With LAK on r2SCAN geometries, we obtain for an In atom (neighbours O at 2.10, 2.11, 2.23 and 2.51 Å; H at 1.79 Å; nearest metal In at 3.30 Å; 1.79 Å from the defect) at interstitial H (charge -1; as H on metal; nearest metals In at 1.8 Å, Ga at 2.3 Å, In at 2.9 Å, In at 2.9 Å and In at 3.7 Å) in amorphous InGaZnO_x (In/Ga/Zn molar ratio 10/1/1) (remark: such values missed their lab check, which had only other elements; a learned potential made the glass; usually not the lowest form at this charge) a nuclear quadrupole interaction constant C_Q(¹¹⁵In) of -342 MHz and a quadrupole asymmetry parameter η of 0.71.

With r2SCAN+rVV10, we obtain for the band of the Hf-O stretch of OH bonded to Hf (mixed with the torsion of OH bonded to Hf; one mode per cell) at the reacting site before the step O-H* + InMe3 → O-InMe2* + CH4 on hydroxylated monoclinic HfO2(-111) slab carrying 2.3 bridging and 2.3 terminal OH groups per square nanometer (1.3 nm² cell) (remark: such values missed their lab check in r2SCAN+rVV10) a ν̃_harm of 536 cm-1.

Calculations on single N atom on free-standing h-BN (monolayer), divacancy with r2SCAN+rVV10 (remark: r2SCAN+rVV10 missed the one such barrier measured; bonds of the sheet break open; the top is no saddle, but the path's highest minimum; changing places with one of the sheet's atoms may be far easier) yield an energy at the translocation transition state referenced to the gas-phase atom of -6.80 eV, a transition-state energy for passing through the sheet, relative to ½ N2 of -2.03 eV and a TS energy for passing through the layer relative to the pristine-layer adatom of -6.62 eV.

Calculations on the point defect Ca_Rh in rhodium aluminide (Pm-3m) (rich limits set by the pure elements or spontaneous vacancies, ignoring other compounds) with PBEsol on r2SCAN geometries (remark: not checked against measurements; may not be converged with the cell's size) yield a defect formation energy of dissolved Ca, Rh-rich chemical potentials, bulk Ca reference of 4.01 eV and a defect formation energy of dissolved Ca, Al-rich chemical potentials, bulk Ca reference of 2.07 eV.

With r2SCAN with semicore states, we obtain for a Ga atom (bonded to 5 O at 1.89 to 2.04 Å) in amorphous InGaZnO_x (In/Ga/Zn molar ratio 2/3/1) (defect-free, quenched sample 8) (remark: such values missed their lab check; a learned potential made the glass; the sign means little, as η is near 1) a ⁷¹Ga C_Q of -18.4 MHz.

With HISS, we obtain for the N-decorated V_O near the interface of SiO2 on the polar faces of 4H-polytype SiC (0.9 Å into the amorphous SiO2 from interface 1, the Si face, (0001), of 4H-SiC against SiO2) (remark: one site in one model; its rebonding leaves an atom further out short of a bond; not checked against measurements) an energy released on binding a free N atom, with the defect in charge state +2 both before and after of 3.87 eV, an energy released on binding a free N atom, with the defect in charge state +1 both before and after of 5.30 eV and a nitrogen binding energy referenced to the isolated atom (ε_F = E_VBM of 4H-SiC, positive if favorable) of 4.02 eV.

Calculations on one O2 molecule on free-standing graphene with a divacancy with RPBE-D3(0) on r2SCAN+rVV10 geometries (remark: r2SCAN+rVV10 missed its lab check on the few such cases measured; the molecule can also react with the sheet) yield a ΔE_ads in the physisorption well (negative when bound) of -0.095 eV.

Calculations on an O atom (bonded to 3 In; to 3 In and 1 Ga without the defect; 3.20 Å from the defect) at an O vacancy (charge +2; the missing O was bonded to 2 In and 2 Ga; nearest metals Ga at 2.2 Å, Ga at 2.3 Å, In at 2.3 Å, In at 2.4 Å and Ga at 3.6 Å) in amorphous indium gallium oxide with an atomic In:Ga ratio of 3:1 with HSE06 on r2SCAN geometries (remark: such values missed their lab check; a learned potential made the glass) yield a NQCC C_Q for ¹⁷O of 4.82 MHz.

With optB88-vdW//rev-vdW-DF2, we obtain for surface decomposition of Al(C2H5)F* to Al(C2H5)* + F* on the Al termination of Ni2Al3(10-11) (remark: this method puts whole depositions too far uphill) a reaction energy at infinite separation of the adsorbed species of -0.29 eV.

With r²SCAN, we obtain for a nearest-neighbor N_O–Mg_Al pair in rhombohedral lanthanum aluminium oxide (in its lowest form at each charge) (remark: rough, as the host's stress is far from linear; one charge would lose its carrier to a band; not checked against measurements) a pressure dependence of the (+4/+3) level above E_V, d(E_T − E_V)/dP of -15 meV/GPa and a d(E_C − E_T)/dp, +4/+3 level of 9 meV/GPa.

Calculations on the band of the symmetric Mo-C stretch of CH2 bonded to three Mo (mixed with the rock of CH2 bonded to three Mo; 2 modes per cell) at the reacting site after the step Me* → CH2* + H* (earlier: Me is adsorbed alone) on Mo(110) with no preadsorbed species (1.1 nm² cell) with r2SCAN+rVV10 (remark: such values missed their lab check in r2SCAN+rVV10; the product may have lower forms) yield an intensity-weighted average harmonic wavenumber of 509 cm-1 and a harmonic band position after H → D exchange of 424 cm-1.

With LAK on r2SCAN geometries, we obtain for MgZnO2 (Pmc2₁) with 12.5% Sb substitution for Zn (2.6×10²¹ cm⁻³) (ordered alloy, periodic array of neutral dopants, at the undoped r2SCAN lattice, site symmetry m, no spin-orbit coupling) (remark: not checked against measurements; the host is distorted throughout the cell; another form is close in energy, and other methods may prefer it) a VBM shift upon doping, with host-core alignment of -0.111 eV, a band-unfolding weight of the VBM state of 84 %, a Sb character of the VBM of 0.1 % and a VB edge exchange splitting (minority spin minus majority spin) of 0.022 eV.

Calculations on the gas-phase ligand exchange HfCl4 + In(CH3)3 → Hf(CH3)Cl3 + In(CH3)2Cl with CCSD(T)//ωB97X-D3(BJ) (remark: not checked against measurements) yield a H(products) − H(reactants) at 298 K of 26.1 kJ/mol.

With GGA-PBEsol, we obtain for polar orthorhombic HfO2 (No. 29) with 3.12% of the anions replaced by N and 1.56% of the O sites vacant to balance charge ((111) film at 0% biaxial strain, Hf32O61N2 cell, uniform polarization reversal with the polar and spacer layers swapping roles) (remark: not checked against measurements) an energy of the polarization-reversed state with respect to the starting state, for a fixed dopant arrangement of 33.6 meV per formula unit and a ferroelectric polarization P_s along c, half of the total reversal 2P_s of 52.1 μC/cm2.

Calculations on the intralayer interstitial B_i in unsupported monolayer InSe with r2SCAN+rVV10 (remark: the same atoms are lower as another defect; such values missed their lab check) yield a (+/0) donor level above the valence band of 1.10 eV, a (+/0) donor level below the conduction band of 0.97 eV, a (+1/0) charge transition level relative to the vacuum level of -5.17 eV, a (0/−) acceptor level above the valence band of 1.61 eV, a (0/−) acceptor level below the conduction band of 0.46 eV and a (0/-1) charge transition level relative to the vacuum level of -4.66 eV.

With r²SCAN, we obtain for a Ga atom (bonded to 4 O; to 5 O without the defect; 1.95 Å from the defect) at an O vacancy (charge 0; the missing O was bonded to 4 Ga; nearest metals Ga at 1.5 Å, Ga at 2.0 Å, Ga at 2.3 Å, Ga at 2.4 Å and Ga at 3.3 Å) in amorphous In-Ga oxide (In:Ga = 1:5) (remark: such values missed their lab check; a learned potential made the glass) a ⁷¹Ga C_Q of 13.6 MHz and a quadrupole asymmetry parameter η of 0.62.

Calculations on H at the Σ9 (114)[1-10] symmetric tilt grain boundary in fcc Cu (one solute atom per 1.08 nm²) with GGA-PBEsol (remark: the same calculation in r2SCAN missed its lab check) yield a segregation energy at the most stable site, relative to an interstitial site in bulk Cu (negative = favorable segregation) of -0.11 eV.

With HSE06 on r2SCAN+rVV10 geometries, we obtain for polar orthorhombic (Pca21) Hf0.5Zr0.5O2 with Lu on 6.25% of the cation sites and compensating vacancies on 1.56% of the O sites ((111) film at -2% biaxial strain, one quasi-random Hf15Zr15Lu2O63 cell, uniform polarization reversal with oxygen crossing the cation planes, through Pbcm) (remark: not checked against measurements) a polarization reversal barrier of 167.9 meV per formula unit.

Calculations on the point defect Zr_Zn in IGZO (R3m) (ordered model, charge +2, no free-carrier scattering, 1e20 defects/cm³) with r2SCAN + T-matrix and Boltzmann transport (remark: this method missed its lab check on dopants that give free carriers; the defect's scattering is probably a little low; the real, disordered material conducts heat much less well) yield a ⟨τ_ph-def⁻¹⟩ at 1.5 THz (IFC perturbation only) of 1.4 ns⁻¹ and a ⟨τ_ph-def⁻¹⟩ at 2 THz (IFC perturbation only) of 6.8 ns⁻¹.

Calculations on hydrogen interstitial (H_i) in a-In-Ga-Mg-O with In:Ga:Mg = 1:1:1 (charge +1, as a hydroxyl whose O is bonded to Mg at 2.09 Å, In at 2.13 Å, In at 2.36 Å, with the next O 2.04 Å from H) with r²SCAN (remark: a learned potential made the glass; this method's wavenumbers just missed their lab check) yield an O-H stretching frequency in the harmonic approximation of 3412 cm-1, an interatomic distance of the O–H bond of 0.983 Å and a Bader charge of the hydrogen atom of 0.60 e.

Calculations on aqueous-phase Si–N bond breaking by HF in silicon nitride modeled by the SiF3-NHSiF3 cluster (3 further explicit waters, etchant at 1 mol/L, associative path) with r2SCAN-D4/SMD//B3LYP-D4 (remark: this method missed its lab check; ωB97M-V's Si-N barriers are far below those from measured etch rates) yield a ΔG‡ at 25 °C (maximum rise in G from the reactants or any prior minimum) of 30.8 kJ/mol and a log10 of the pseudo-first-order Eyring rate constant per bond in s⁻¹ at 25 °C and 1 mol/L etchant of 7.4.

Calculations on an O atom (bonded to 4 In; 3.27 Å from the defect) at interstitial H (charge -1; as a hydroxyl; nearest metals In at 2.6 Å, In at 2.7 Å, In at 2.7 Å, In at 2.8 Å and In at 2.9 Å) in amorphous In2O3 with LAK on r2SCAN geometries (remark: such values missed their lab check; a learned potential made the glass; it may ionize in a larger cell; metals trap two of the electrons, and in HSE06 such forms are almost never as stable as charge +1; includes a lasting rearrangement of the glass) yield a NQCC C_Q for ¹⁷O of -3.16 MHz.

With LAK on r2SCAN geometries, we obtain for an O atom (bonded to 2 Ga and 1 Zn; 3.35 Å from the defect) at an O vacancy holding one H (charge -1; as H on metal; the missing O was bonded to 1 Ga and 3 Zn; nearest metals Zn at 1.5 Å, Ga at 1.7 Å, Zn at 2.0 Å, Zn at 2.3 Å and Ga at 3.5 Å) in amorphous InGaZnO_x (In/Ga/Zn molar ratio 1/3/6) (remark: such values missed their lab check; a learned potential made the glass; metals trap two of the electrons, and in HSE06 such forms are almost never as stable as charge +1) a NQCC C_Q for ¹⁷O of 5.29 MHz.

With r2SCAN on HSE06 geometries, we obtain for a nearest-neighbor Zr_Al–Zn_Al pair in aluminium nitride (charge -1, spin 1/2, about Cs symmetry, nucleus: Zr with 5 N at 1.99 to 2.70 Å, part of the defect and with the most spin) (remark: hardly checked against measurements for such a metal; the orbital term is left out, and may be large; the isotropic part lacks core polarization; in a test radical the isotropic part was over 25% off the all-electron value) an anisotropic component (A∥ − A_iso)/2 of the ⁹¹Zr hyperfine tensor of 17.2 MHz.